Computed values

With the study of doping limits (r2SCAN, against HSE06's band edges), we obtain for Li2TiBr2Cl4 (P42/mnm) a n-type doping limit below the conduction-band bottom of 0.49 eV.

Calculations on Na2PSe2S (C2/m) with the study of doping limits (r2SCAN+rVV10, against HSE06's band edges) yield a n-type doping limit below the conduction-band bottom of 0.75 eV and a p-type doping limit above the valence-band top of 0.62 eV.

With the study of doping limits (r2SCAN+rVV10, against HSE06's band edges), we obtain for AgI (#225) a n-type doping limit below the conduction-band bottom of 0.91 eV.

Calculations on NbO(PO4) (#33) with the study of doping limits (r2SCAN, against HSE06's band edges) yield a n-type doping limit below the conduction-band bottom of -0.88 eV.